Simulation summary

[GGA-PBEsol] Zr2GeAs3 (P-4m2): mean density of states in a window of roughly ±0.2 eV centred on E_F = 0.324 states/eV per atom, Voigt–Reuss–Hill shear modulus = 53.89 GPa, modulus of elasticity (Hill average) = 140.7 GPa, C11 = 201.8 GPa, C12 = 91.43 GPa, C13 = 65.67 GPa
[GGA-PBEsol] BaAgAl2 (R-3m), using the BaAgZn2 cell parameters: mean density of states in a window of roughly ±0.2 eV centred on E_F = 0.835 states/eV per atom, Fermi velocity averaged over the Fermi surface = 3.607 10⁵ m/s
[optPBE-vdW] SrCu (P6_3/mmc): ΔH_f = -0.16 eV atom⁻¹
[PET-OMat-S (machine-learned potential)] Zr5Cu2Zn (I4/mmm) (remark: without LO-TO splitting): top zone-centre optical mode = 206 cm-1